Calculated properties

Q: What does r2SCAN+rVV10 give for Br6CaSe4 (P-1)?
A: The avg. Bader vol. (Ca) is 14.0 Å3, the avg. Bader vol. (Se) is 23.0 Å3 and the avg. Bader vol. (Br) is 36.8 Å3.